Simulation summary

DFT (r2SCAN) run on PtAl in P213, Pt vacancy (remark: this method missed its lab check on diffusion in compounds) finished: defect formation energy (effective), E_f^eff, for the on-stoichiometry crystal at 300 °C = 1.56 eV
rev-vdW-DF2//r2SCAN+rVV10 run on F adsorbed on clean Ru(0001), coverage 4.0 nm⁻², reaction HF(g) → F(surface) + 1/2 H2(g), in-plane supercell area: 0.76 nm2 (remark: r2SCAN+rVV10 missed its lab check) finished: mean energy of reaction for building up this coverage from zero = -0.38 eV
B3LYP-D4/C-PCM run on the first transition state in the aqueous oxidation of the Si-P bond of SiH2(OH)-PH2 (a cluster model of phosphorus-doped silicon) by HO2⁻, 3 further explicit waters, etchant at 1 mol/L, multistep oxidation; at this point: Si-O forms finished: Si-P bond distance (bond to the leaving group) = 2.269 Å, imaginary frequency magnitude = 62 1/cm, length of the partially formed Si-O bond = 2.508 Å, angle between the forming bond and the leaving-group bond = 78 deg
RPBE run on Si substituting for Ir at the Σ3 (111)[1-10] symmetric tilt grain boundary in CsCl-type IrAl, one solute atom per 0.62 nm² (remark: not checked against measurements; the fracture surfaces are metastable) finished: Rice-Wang strengthening energy per solute atom (positive = strengthening, negative = embrittling), solute left at its as-cleaved site = -1.56 eV
LC-ωPBE-D3(BJ)/SMD//B3LYP-D4 run on Si–H bond cleavage in the silicon cluster model Si(SiH3)3-H by H2F3⁻ in aqueous solution, 3 extra explicit H2O, [etchant] = 1 M, associative pathway (remark: this method missed its lab check) finished: effective activation Gibbs energy at 25 °C (maximum rise above the lowest preceding minimum, reactants included) = 91.7 kJ/mol, log10 k (Eyring, per bond, k in s⁻¹, 25 °C, 1 M etchant) = -3.3
DFT (PBEsol) run on alpha-Ge, substitutional O, at the measured lattice, charge -2, Cs symmetry, local vibrational mode: the highest of 2, an asymmetric Ge-O-Ge stretch finished: harmonic wavenumber for a supercell of 64 lattice sites with single-k-point sampling = 579 1/cm
HSE06 on r2SCAN+rVV10 geometries run on zb-AlN:Y with Y on 16.7% of cation sites, fully relaxed, single Al40Y8N48 SQS (remark: not checked against measurements) finished: VBM position with the wurtzite VBM as zero, anion-aligned = -0.05 eV, CBM offset from the wurtzite phase with alignment at the anions = -0.67 eV
transition-state theory on ωB97M(2)//PBE0-D3(BJ) run on the gas-phase reaction GeCl3(OEt) → GeHCl3 + MeCHO (remark: not checked against measurements) finished: log10(k∞/s⁻¹) at 200 °C = -17.8, log10(k∞/s⁻¹) at 300 °C = -12.2, log10(k∞/s⁻¹) at 400 °C = -8.3
PBEsol + Landauer transport run on cobalt impurity at a Σ13 (510)/[001] symmetric tilt grain boundary in face-centered cubic copper, substitutional at Cu site, 1.02 solute atoms/nm² (remark: the same calculation in r2SCAN missed its lab check on pure metals' clean boundaries; the functionals differ widely on the added resistance; what a magnetic solute adds depends strongly on the functional; may not be converged) finished: change in specific resistance relative to the clean grain boundary = 0.069 fΩ m², AR = 0.181 fΩ m², average electron reflection coefficient = 17.0 %, Landauer G/A = 0.9400 ×10¹⁵ S/m²
HSE06 on r2SCAN+rVV10 geometries run on polar orthorhombic (Pca21) HfO2 with Yb on 6.25% of the cation sites and compensating vacancies on 1.56% of the O sites, stress-free, one quasi-random Hf30Yb2O63 cell, uniform polarization reversal with the polar and spacer layers swapping roles (remark: another path to the same state is lower; 4f levels left out) finished: calculated E_g (at the transition state) = 5.2 eV
r2SCAN+rVV10 run on a shorted capacitor of polar (Pca21) Hf0.5Zr0.5O2 (001) between Mo(110) electrodes, 8 cation planes thick, ordered alloy, bcc Mo strained to fit the film, abrupt single-domain model, polarization counted from cubic fluorite, polarized from bottom to top, with one O vacancy between cation planes 2 and 3 from the bottom, on a site that is threefold in the bulk, one per 79 Å², neutral cell (remark: not checked against measurements) finished: vacancy formation energy E_f (O2 reference at 0 K, no correction) = 6.60 eV, electron donation from the defect to the bottom electrode (BE) atoms by Bader partitioning = 0.36, net electrons gained by the top electrode's host atoms from the defect (QTAIM) = 0.08
HSE06 ΔSCF on r2SCAN geometries run on α-quartz SiO2 in P3221, Sb on Si's site, charge +1, atom: O with 1 Si at 1.67 Å and 1 Sb at 1.85 Å, 1.9 Å from the defect (remark: such values missed their lab check) finished: O 1s core-level shift (CLS) referenced to the ideal bulk crystal = 1.55 eV
G₀W₀@r2SCAN + r2SCAN relaxation energies run on baddeleyite (ZrO2), Pd dopant on a Zr site (remark: less sure for a partly filled d or f shell; the host's gap may be too narrow; not converged with the cell's size; not checked against measurements) finished: (-3/-2) level relative to the valence band maximum = 4.32 eV
ωB97M-V//ωB97X-D3(BJ) run on gas-phase ion-pair formation e⁻ + Ru(C6H6)(cod) → Ru(C6H6)⁻ + cod⁺ + e⁻, cod: 1,5-cyclooctadiene (remark: not checked against measurements) finished: thermochemical reaction threshold ΔE(0 K) = 11.76 eV
detailed balance with unit sticking on RPBE//rev-vdW-DF2 run on CO/TaSi2(10-12) (Si-terminated) (remark: the same calculation in rev-vdW-DF2 missed its lab check on binding energies) finished: log10 k_des(200 °C) in s⁻¹ = 5.4, log10 k_des(300 °C) in s⁻¹ = 7.1, log10 k_des(400 °C) in s⁻¹ = 8.4
PBEsol on HSE06 geometries run on 4H-SiC, F dopant on a C site paired with the C vacancy, 4H polytype, charge 0, spin 1/2, on the quasi-cubic site of C and the quasi-cubic site of C, about C1 symmetry, nucleus: Si with 4 C at 1.87 to 1.89 Å, 2.9 Å from the atom with the most spin finished: spin density integrated over the atom's Voronoi cell = 0.025 electrons
PBE0-D3(BJ)//ωB97X-D3(BJ) run on gaseous Re(O)H⁻, quartet, anion of: hydridooxorhenium (remark: the doublet is spin-contaminated, so the true gap may differ much) finished: electronic energy difference E(doublet) − E(quartet) = 0.11 eV
ωB97X-D3(BJ) run on gaseous MoMe(CO)3, name: tricarbonyl(methyl)molybdenum finished: ZPVE = 1.585 eV
r2SCAN+rVV10 run on amorphous Al2SiO5, one N2 molecule, at one cell's bottleneck, in a ring of 3 Al, 3 Si and 6 O atoms, centred 1.59 Å from the nearest atom of the undisturbed glass, closest contact N to O 2.37 Å (remark: not checked against measurements; a learned potential made the glass; bonds of the glass change) finished: gas permeation barrier, taken as the maximum insertion energy along the easiest path through the glass with respect to the free gas = 2.47 eV, diffusion energy barrier ΔE_diff (top of the easiest pathway through the glass, with the lowest-energy site as zero) = 2.85 eV, zero-point energy (ZPE) correction to the energy barrier for permeation = 0.07 eV
DFT (r2SCAN) run on polar Pca2₁ phase of HfO2 with 6.25 cat.% Si, (001) film, 0% biaxial strain, Hf30Si2O64 SQS cell, single domain, axis 1 = long axis, axis 3 ∥ P (fluorite reference) (remark: not checked against measurements) finished: elastic stiffness constant C11 = 259 GPa, elastic stiffness constant C22 = 390 GPa, elastic stiffness constant C33 = 378 GPa, elastic stiffness constant C23 = 134 GPa, elastic stiffness constant C13 = 62 GPa, elastic stiffness constant C12 = 113 GPa
ωB97M-V//ωB97X-D3(BJ) run on the gas-phase dissociative ionization e⁻ + GeH(OMe)2 → GeH(OMe)⁺ + OCH3 + 2 e⁻ (remark: not checked against measurements) finished: thermochemical reaction threshold ΔE(0 K) = 10.80 eV
DD-PBE0 run on interstitial H in amorphous In-Ga-Zn oxide (In:Ga:Zn = 1:1:2), 162-atom sample no. 4 (remark: a learned potential made the glass; the activation energy is too high, to judge by measurements) finished: long-range diffusion barrier relative to the most stable site, q = +1 = 1.56 eV
harmonic transition-state theory on optB88-vdW//rev-vdW-DF2 run on Ti(NH)I4* → Ti(NH)I3* + I* on N/Ti-terminated TiN(100) (remark: the same calculation in rev-vdW-DF2 missed its lab check on barriers; the barrier may be too low, as DFT didn't follow the whole path) finished: log10 k_fwd (s⁻¹) at 200 °C = 9.9, log10 k_fwd (s⁻¹) at 300 °C = 10.3, log10 k_fwd (s⁻¹) at 400 °C = 10.6, log10 of the backward rate constant in site⁻¹ s⁻¹ at 300 °C and unit coverages = 0.5
DFT (r2SCAN) run on W-for-Si substitution at the CSL interface of tetragonal WSi2(110) and WC-type TaN(0001) (Ta-terminated), TaN strained 3.1% and 2.3% to fit a 4:9 surface-cell match at 0.2°, antisite density one per 0.71 nm² (remark: not checked against measurements; an idealized interface, with no sites tried inside the TaN; the host has moments that may be an artifact; the conductor would break within itself first) finished: ΔE_seg^s, bulk WSi2 substitutional site → WSi2 fracture surface, antisite atom (negative if segregation is favored) = -3.51 eV
r2SCAN ΔSCF on r2SCAN+rVV10 geometries run on Mo(110), with half a layer of O in threefold hollows (2×1), surface Mo atom (bonded to 2 O and 10 Mo, and to O and C of the adsorbate; 0.9 Å below the adsorbate-free surface's top heavy atom) beside intact adsorbed CO2, coverage 0.89 per nm² finished: Mo 3d5/2 core-level binding energy relative to E_F (calibrated against one experimental peak) = 228.51 eV, E_B(Mo 3d5/2) − E_B(substrate Mo 3d5/2) = 0.62 eV, initial-state component of the Mo 3d5/2 binding energy shift with respect to the substrate line = 0.74 eV, screening component of the substrate-referenced molybdenum 3d5/2 binding-energy shift = -0.12 eV
DD-PBE0 run on vacant O site in amorphous Ga–Zn oxide (Ga:Zn = 1:5), structure 2, 150 atoms per cell (remark: a learned potential made the glass; not checked against measurements) finished: long-range diffusion barrier relative to the most stable site, q = +2 = 1.76 eV
hybrid DFT (HSE06) run on diamond cubic Si in Fd-3m, interstitial C next to interstitial C, charge -1, spin 1/2, about Cs symmetry, nucleus: Si with 4 Si at 2.31 to 2.36 Å, 3.35 Å from the atom with the most spin, mean of 2 alike (remark: the isotropic part lacks core polarization) finished: Si-29 contact hyperfine constant = -52.3 MHz, silicon-29 dipolar hyperfine coupling constant (A∥ − A_iso)/2 = -4.30 MHz
ωB97X-D3(BJ) run on gaseous SiO(OH)⁺, singlet, cation of: hydroxooxosilicon finished: net atomic charge of silicon in the Hirshfeld scheme = 1.14 e, q_Hirshfeld(terminal O on central Si) = -0.26 e, Hirshfeld charge on the OH ligand = 0.12 e
ωB97M-V//ωB97X-D3(BJ) run on the gas-phase oxidative addition Ru(tmm)(CO)2 + SiH2Cl2 → Ru(SiH2Cl)(tmm)Cl(CO)2, tmm: trimethylenemethane (remark: this method missed its lab check on activation energies) finished: singlet TS enthalpy relative to isolated reactants (T = 298 K) = -19.1 kJ/mol
rev-vdW-DF2//r2SCAN+rVV10 run on otherwise clean Si(001)-2×1, reaction H* + H* → H2(g) (recombinative desorption) at neighbouring atoms of two dimers in one row (Si-H and Sn-H), 2.36 nm² cell (remark: not checked against measurements; a state with two lone dangling bonds may have a lower, spin-polarized form) finished: E_rxn to fully separated products = 0.59 eV, reaction energy with products still adsorbed = 0.82 eV
DFT (r2SCAN) run on hexagonal La2O3 in P-3m1, Ni migration by the interstitial mechanism, path: the lowest for long-range travel within one plane, charge 0 (remark: a rival form or path lies close; not checked against measurements) finished: migration barrier at a hydrostatic volumetric strain of -1.5% = 0.649 eV, migration barrier at a hydrostatic volumetric strain of +1.5% = 0.729 eV, diffusion barrier at -2% equibiaxial strain in the (001) plane = 0.363 eV, diffusion barrier at +2% equibiaxial strain in the (001) plane = 0.975 eV, lowest migration barrier over all orientations with uniaxial stress along [100] giving -1% strain = 0.657 eV, lowest migration barrier over all orientations with uniaxial stress along [100] giving +1% strain = 0.748 eV
r2SCAN+rVV10 run on Si0.5Ge0.5(100)(2×1) with one H per dimer atom, after H-to-Cl exchange of 1.6 H/nm², in-plane supercell area: 1.23 nm2 (remark: one random arrangement of the alloy) finished: initial-state mean Bader charge of the surface silicon atoms that go on to bond 1 added Cl = 0.91 e, post-modification mean Bader charge of surface Si bound to 1 added Cl = 0.89 e, mean bond length before surface modification of the Si–Ge and Si–Si backbonds that stay unbroken (surface Si that binds 1 of the added Cl atoms) = 2.400 Å, mean interatomic distance along the retained back-bonds between surface Si bound to 1 newly introduced Cl and its Ge and Si neighbours, following modification = 2.401 Å